Simulation summary

1. model SiOCH: methylated a-SiO2, 2.8 Si-CH3 nm⁻², 1.4 OH nm⁻², reaction OH* + FC6H4NH2 → C6H5FN* + H2O, in-plane cell area 1.45 nm², pressure of the gas 10 Pa: transition-state theory on ωB97M-V//r2SCAN+rVV10 (remark: r2SCAN+rVV10 missed its lab check on sticking probabilities; one patch of a glass that a learned potential made; the slab may have a lower form; with estimated vibrations) Arrhenius activation energy of the reaction from the adsorbed state at 250 °C 1.78 eV, log k (base 10, k in s⁻¹) for the surface reaction from the adsorbed state at 250 °C -5.2, log10 of the backward rate constant (s⁻¹) at 250 °C 1.8, log10 of the reaction probability at 250 °C -14.4